First-principles data

- Mo2WPt6Cu2Ni [Amm2]: r²SCAN+rVV10 average DOS within approximately ±0.4 eV of the Fermi level 0.766 states/eV per atom, enthalpy of mixing ΔH_mix from the Cmmm end members Mo2WPt6Cu3 and Mo2WPt6Ni3 6.451 meV per atom
- Ag4ScCaSrGe3 [I2_12_12_1, No. 24]: DFT-PBEsol average DOS within approximately ±0.4 eV of the Fermi level 0.450 states/eV per atom, enthalpy of mixing ΔH_mix from the P-4m2 end members Ca2ScAg4Ge3 and Sr2ScAg4Ge3 2.486 meV per atom